Calculated properties

DFT (r2SCAN) gives Ti2V5Al (space group No. 123) a ρ of 5.13 g cm⁻³, a decomposition energy (negative if stable) of 23 meV atom⁻¹, a cohesive energy of 4.70 eV per atom and a DOS at EF of 0.25 per eV per atom.
DFT (r2SCAN) predicts that Sr2AlIrS5 (space group No. 62) has a magnetic moment per atom of 0.00 μB per atom.
HSE06+D3 gives CmPS3 (space group No. 2) a calculated direct band gap of 3.08 eV and a ρ of 5.36 g cm⁻³.
DFT (r2SCAN) gives HfMnZn2 (space group No. 194) a magnetic moment per atom of 0.00 μB per atom.